HSE06 on r2SCAN geometries run on reduced-density amorphous InGaZnO4 (ρ = 4.75 g cm⁻³), O atom (bonded to 1 In, 1 Ga and 2 Zn; 2.98 Å from the defect) at an O vacancy holding one H (charge -1; as H on metal; the missing O was bonded to 2 In and 1 Zn; nearest metals In at 1.4 Å, In at 2.4 Å, Zn at 2.6 Å, Ga at 3.1 Å and In at 3.7 Å) (remark: such values missed their lab check; a learned potential made the glass; metals trap two of the electrons, and in HSE06 such forms are almost never as stable as charge +1) finished: NQCC C_Q for ¹⁷O = 2.30 MHz